orthorhombic Co2PdBi in Pmc21 by r2SCAN+rVV10 -> formation energy from the elements -0.09 eV/atom
monoclinic Cu2Mo2S5 in C2/m by r2SCAN+rVV10 -> formation energy from the elements -0.44 eV/atom
rhombohedral FeGa2Te5 in R-3m by r2SCAN+rVV10 -> formation energy from the elements -0.14 eV/atom
γ-molybdenum monocarbide in P-6m2 by DFT-r2SCAN -> formation energy from the elements -0.16 eV/atom [measured: formation enthalpy = -8.4 kJ/mol (simple hexagonal, 298 K)]
hexagonal Mn3AlC2 in P63/mmc by DFT-r2SCAN -> formation energy from the elements -0.10 eV/atom
Na2NbSe3 in P63/mcm by r2SCAN+rVV10 -> formation energy from the elements -1.09 eV/atom
orthorhombic ScFeP in Pnma by DFT-r2SCAN -> formation energy from the elements -1.06 eV/atom
rhombohedral Mg3Al3N5 in R-3m by DFT-HSE06 -> formation energy from the elements -1.07 eV/atom
tetragonal CrO(PO4) in P4/n by r2SCAN+U -> formation energy from the elements -2.09 eV/atom
monoclinic BiSc2AlTe5 in P21/m, no spin by r2SCAN+rVV10 -> formation energy from the elements -0.90 eV/atom
monoclinic Ge2TeS6 in C2/c by r2SCAN+rVV10 -> formation energy from the elements -0.17 eV/atom
triclinic Ga7C in P-1 by DFT-r2SCAN -> formation energy from the elements 0.04 eV/atom
rhombohedral Cs6CdTl6Sn6 in R-3 by DFT-r2SCAN -> formation energy from the elements -0.23 eV/atom
orthorhombic SrFe5OsO11 in Pnma by r2SCAN+U -> formation energy from the elements -1.81 eV/atom
monoclinic TiMnAuP in Cm by r2SCAN+rVV10 -> formation energy from the elements -0.78 eV/atom
rhombohedral Be7B2C3 in R3m by DFT-r2SCAN -> formation energy from the elements -0.17 eV/atom
Co2GeAs in P-6m2 by DFT-r2SCAN -> formation energy from the elements 0.08 eV/atom
hexagonal Cr2Si in P-62m, no spin by DFT-r2SCAN -> formation energy from the elements 0.06 eV/atom
tetragonal AlRuO3 in I4/mmm by DFT-r2SCAN -> formation energy from the elements -1.89 eV/atom
trigonal Be6Al2O9 in P-31m by DFT-r2SCAN -> formation energy from the elements -3.02 eV/atom
monoclinic CrP2N5 in P21/c by r2SCAN+rVV10 -> formation energy from the elements -0.54 eV/atom
monoclinic TaSi in C2/m by DFT-r2SCAN -> formation energy from the elements -0.26 eV/atom
rhombohedral Ni3SiO5 in R-3m by r2SCAN+U -> formation energy from the elements -1.87 eV/atom
Hf2Sb in Pnnm by DFT-r2SCAN -> formation energy from the elements -0.53 eV/atom